At the r2SCAN+SOC level, the (010) surface plane of V-Pt-Ni compound VPtNi (Imm2) (5.5 Å thick layer) (remark: doubtful: it includes the strain energy of another functional's geometry) shows a surface energy of 3.02 J/m2.